Task: estimate the ωB97M-V//ωB97X-D3(BJ) result for gaseous SiH2(NEt2)2 (name: bis(diethylamino)silane (BDEAS)).
Answer: nitrogen 2p content of the orbital vacated by vertical electron removal 71 %, hydrogen 1s content of the orbital vacated by vertical electron removal 12 %, carbon 2p content of the orbital vacated by vertical electron removal 11 % and rms radius of the orbital vacated by ionization without geometry relaxation 2.2 Å

Task: estimate the PBE0-D3(BJ)//ωB97X-D3(BJ) result for the gas-phase dissociative ionization e⁻ + Mg(OH)(OiPr) → Mg(OiPr)⁺ (rearranged) + OH + 2 e⁻ (remark: not checked against measurements).
Answer: thermodynamic threshold energy at 0 K 11.53 eV